First-principles data

MnCrVSe4 (Cm), at 600 K / r2SCAN (remark: metallic, and in good metals electrons carry most of the heat; the lattice part leaves out scattering by electrons, so may be too high) / lattice thermal conductivity (a): 1.6 W/(m K) / lattice thermal conductivity (b): 1.9 W/(m K) / lattice thermal conductivity (c): 1.4 W/(m K)
Sr6TeSe5 (C2/m, No. 12), 600 K / r²SCAN+rVV10 / lattice thermal conductivity: 3.5 W/(m K) / isotopically pure lattice thermal conductivity: 3.5 W/(m K) / lattice thermal conductivity in 100 nm grains: 2.7 W/(m K) / lattice thermal diffusivity: 2.6 mm²/s / isochoric heat capacity: 1.31 MJ/(m³ K) / heat capacity weighted anharmonic linewidth percent of frequency: 2.1
Al4ZnS7 (Pmn2_1, No. 31), 300 K / r²SCAN+rVV10 / lattice thermal conductivity (a): 2.4 W/(m K) / lattice thermal conductivity (b): 3.0 W/(m K) / lattice thermal conductivity (c): 4.4 W/(m K)
Mg2CaSbN (P4/mmm, No. 123), 600 K / r2SCAN / lattice thermal conductivity: 2.6 W/(m K) / isotopically pure lattice thermal conductivity: 2.6 W/(m K) / lattice thermal conductivity in 100 nm grains: 2.2 W/(m K) / lattice thermal diffusivity: 1.2 mm²/s / isochoric heat capacity: 2.16 MJ/(m³ K) / heat capacity weighted anharmonic linewidth percent of frequency: 6.3